{"formula": "hexagonal close-packed Ir", "case": "(101̄0)-oriented surface, 7.1-Å-thick slab", "xc": "PBE", "DOS near EF (about ±0.2 eV) [states/eV per atom]": 1.438}
{"formula": "C54 TiSi₂", "case": "(001)-oriented surface, 10.7-Å-thick slab", "xc": "SevenNet-0 (machine-learned potential)", "surface energy [J m-2]": 1.24}
{"formula": "HCaOCl", "sg": "P63mc", "case": "P substituting for O, 25% P", "xc": "PBE", "remark": "doubtful: the moment doesn't fit the electron count, so bands are partly filled on this k-mesh", "net magnetic moment of the simulation cell (spin only) [Bohr magnetons]": 0.750, "largest atomic spin magnetic moment [Bohr magnetons]": 0.316}
{"formula": "molybdenum nitride MoN", "sg": "P6₃/mmc", "case": "Ru replacing Mo (Ru_{Mo}) (site 1 of 2), 1 out of 16", "xc": "r²SCAN", "remark": "doubtful: it includes the strain energy of another functional's geometry", "substitutional energy [eV]": 2.62}